First-principles data

Crystal & Symmetry & Case & Functional & Remark & Electron affinity [eV] & expt. \\
\hline
Cd$_{2}$SeTe & P4/nmm & (100)-oriented surface, 8.3 Å film & SCAN+rVV10 & - & 3.84 & - \\
GeO$_{4}$Sn & C2/m & (001)-oriented surface, 7.4 Å film & HSE06 & - & 5.22 & - \\
BaBi$_{2}$O$_{4}$ & R-3m & two-dimensional structure, 1 layer & HSE06+D3 & - & 1.20 & - \\
ReSeTe & P-1 & two-dimensional structure, 1 layer & MS-B86bl & - & 3.62 & - \\
AgCl$_{6}$K$_{2}$V & P-3m1 & (10-10)-oriented surface, 17.8 Å film & r2SCAN & - & 4.49 & - \\
SrCaZn2Sn2 & P3m1 & (11-20) surface, 4.7 Å film & HSE06 & - & 2.71 & - \\
SrGeV2O8 & C2/m & (100) surface, 4.2 Å film & HSEsol & - & 5.20 & - \\
F$_{6}$NaRb$_{2}$Rh & Fm-3m & (110)-oriented surface, 6.0 Å film & HISS & - & 1.86 & - \\
Ge$_{3}$SiSn$_{2}$ & I-4m2 & (100)-oriented surface, 6.3 Å film, hydrogen-capped & PBEsol & - & 3.67 & - \\
FLa$_{2}$NSe & C2/m & (110)-oriented surface, 11.4 Å film & HSE06 & - & 2.14 & - \\
AuC$_{2}$Cs & P4/mmm & (110)-oriented surface, 6.7 Å film & PBEsol & - & 2.62 & - \\
Cs$_{2}$F$_{6}$NaTi & Fm-3m & (110)-oriented surface, 9.3 Å film & HSE06 & - & 1.40 & - \\
B-O$_{5}$Ta$_{2}$ & C2/c & (001)-oriented surface, 8.1 Å film & HSE06 & - & 4.97 & O5Ta2 (phase not stated): electron affinity 3.2 eV \\
CdCu$_{2}$GeSSe$_{3}$ & Cm & (010)-oriented surface, 8.0 Å film & r2SCAN+D3(BJ) & - & 4.17 & - \\
AlIn$_{2}$NP$_{2}$ & Imm2 & (010)-oriented surface, 7.9 Å film & LDA & - & 4.50 & - \\
AsCa$_{2}$H & P4/nmm & (100)-oriented surface, 8.7 Å film & HSE03 & - & 1.40 & - \\
HIOSr & P6$_{3}$mc & (11-20)-oriented surface, 6.3 Å film & r2SCAN+D4 & - & 1.57 & - \\
AlLaO$_{3}$ & C2/c & (001)-oriented surface, 11.3 Å film & PBEsol+D3 & - & 1.34 & - \\
AgAlO$_{2}$ & I-42d & (110)-oriented surface, 7.0 Å film & r2SCAN & - & 4.37 & - \\
NiRuSi$_{2}$Ta$_{2}$ & R3m & (11-20)-oriented surface, 4.1 Å film & HISS & - & 4.10 & - \\
Cd$_{3}$S$_{3}$SeZn & Cm & (010)-oriented surface, 6.1 Å film & HSE06 & - & 3.61 & - \\
Cs$_{2}$F$_{6}$RuTl & Fm-3m & (110)-oriented surface, 13.0 Å film & r2SCAN+D3(BJ)-ATM & - & 3.54 & - \\
BrCuO$_{2}$Sr$_{2}$ & R-3m & (11-20)-oriented surface, 4.0 Å film & PBEsol+U+D3 & - & 0.96 & - \\
CaAgF4 & I41/a & (110) surface, 8.1 Å film & HSE06 & - & 7.57 & - \\
MoS$_{6}$Te$_{4}$W$_{4}$ & - & two-dimensional structure & LDA & doubtful & 3.89 & - \\
Ag$_{5}$BrF$_{4}$ & I4/m & (100)-oriented surface, 7.8 Å film & HSE06 & doubtful: the cells may differ in a second way, such as a distortion that only some of them made, so their differences needn't come from the stated change & 4.24 & - \\
MgCuP & P63mc & (11-20) surface, 9.9 Å film & HSE12s & doubtful: the cells may differ in a second way, such as a distortion that only some of them made, so their differences needn't come from the stated change & 3.00 & - \\
CsHSe & R3m & (11-20)-oriented surface, 16.8 Å film & HSE06 & - & 1.30 & - \\
CuAsF5 & C2/c & sheet, 2 layers & r2SCAN+D3(BJ) & not the ground state & 6.92 & - \\
Cd$_{2}$MgSTe$_{2}$ & Cm & (010)-oriented surface, 11.0 Å film & HISS+SOC & - & 3.48 & - \\
KGeF3 & P21/m & (010) surface, 11.2 Å film & r2SCAN+SOC & - & 1.49 & - \\
Al$_{2}$Se$_{3}$ & Imm2 & (110)-oriented surface, 14.5 Å film & PBEsol & - & 4.18 & - \\